{"formula": "gas-phase dissociative ionization e⁻ + SiH3(CH2Ph) → SiH3 + CH2Ph⁺ + 2 e⁻", "xc": "ωB97M-V//ωB97X-D3(BJ)", "remark": "not checked against measurements", "minimum energy thermochemically required for the reaction at 0 K [eV]": 10.42}
{"formula": "gas-phase dissociative electron attachment e⁻ + Y(EtCp) → Y + EtCp⁻", "xc": "PBE0-D3(BJ)//ωB97X-D3(BJ)", "remark": "not checked against measurements; a ground state's spin is unsure; an atom's spin-orbit lowering may be too small", "minimum energy thermochemically required for the reaction at 0 K [eV]": 2.29}
{"formula": "gas-phase DEA reaction SO(OH) + e⁻ → S(OH) + O⁻", "xc": "B2GP-PLYP-D3(BJ)//ωB97X-D3(BJ)", "remark": "not checked against measurements", "minimum energy thermochemically required for the reaction at 0 K [eV]": 3.49}
{"formula": "the gas-phase ion-pair formation e⁻ + Ga(NMe2)2 → Ga(NMe2)⁺ + NMe2⁻ + e⁻", "xc": "r²SCAN-D4//ωB97X-D3(BJ)", "remark": "not checked against measurements", "minimum energy thermochemically required for the reaction at 0 K [eV]": 7.96}
{"formula": "gas-phase ion-pair formation e⁻ + H2 → H⁺ + H⁻ + e⁻", "case": "parent molecule: hydrogen", "xc": "PBE0-D3(BJ)//ωB97X-D3(BJ)", "remark": "not checked against measurements", "minimum energy thermochemically required for the reaction at 0 K [eV]": 17.30}
{"formula": "dissociative electron ionisation of an isolated SiClBrI2 molecule giving neutral SiBrI2, Cl⁺ and 2 outgoing electrons", "xc": "ωB97M-V//ωB97X-D3(BJ)", "remark": "not checked against measurements", "minimum energy thermochemically required for the reaction at 0 K [eV]": 17.41}
{"formula": "gas-phase EI fragmentation CHClBr2 + e⁻ → [CHBr2]⁺ + Cl + 2e⁻", "xc": "PBE0-D3(BJ)//ωB97X-D3(BJ)", "minimum energy thermochemically required for the reaction at 0 K [eV]": 11.23}
{"formula": "gas-phase dissociative ionization e⁻ + CdMe → Cd⁺ + CH3 + 2 e⁻", "xc": "r²SCAN-D4//ωB97X-D3(BJ)", "remark": "not checked against measurements", "minimum energy thermochemically required for the reaction at 0 K [eV]": 9.28}